DFT results

single Zr atom on unsupported graphene with a six-carbon pore, one hexagon in size, whose 6 pore-edge atoms are substituted by O, at its landing site | r²SCAN+rVV10 (remark: the spin state depends on the k-mesh) | Hirshfeld moment of Zr: 2.69 μB | net spin moment: 2.17 μB